crystal, symmetry, method, result
ScZrB4, #71, r²SCAN, "electrons per atom (filled shells, Sc 3d) 1.8; band centre from the Fermi level (filled shells, Sc 3d) -2.53 eV; electrons per atom (filled shells, Zr 4d) 2.9; band centre from the Fermi level (filled shells, Zr 4d) -2.93 eV; electrons per atom (filled shells, B 2p) 2.5; band centre from the Fermi level (filled shells, B 2p) -3.80 eV"
Hf2TiB2, Immm, r²SCAN, "electrons per atom (filled shells, Hf 5d) 3.0; band centre from the Fermi level (filled shells, Hf 5d) -2.28 eV; electrons per atom (filled shells, Ti 3d) 2.8; band centre from the Fermi level (filled shells, Ti 3d) -1.81 eV; electrons per atom (filled shells, B 2p) 2.6; band centre from the Fermi level (filled shells, B 2p) -3.01 eV"
CaScPd2As2, #194, r²SCAN, interband ε2 (0.5 eV) 18; interband ε2 (0.75 eV) 8.0; interband ε2 (1 eV) 7.6; interband ε2 (1.25 eV) 6.9; interband ε2 (1.5 eV) 8.4; interband ε2 (2 eV) 9.8
Ca2NiCoO6, #87, r2SCAN+U, states at the Fermi level 0.17 per eV per atom